Simulation summary

When 6H-SiC (initially P63mc, polymorph 2) is calculated with DFT (PBE) (remark: doubtful: it includes the strain energy of another functional's geometry), the energy difference ΔE with respect to the P3m1 phase is -550.8 meV/atom.